HSE run on indium selenide InSe, 2D sheet finished: CBM depth below vacuum = 4.14 eV
GGA-PBEsol run on ordered K0.6Na0.4Cl(010) surface (Immm, No. 71), 12.1 Å thick finished: CBM depth below vacuum = 1.34 eV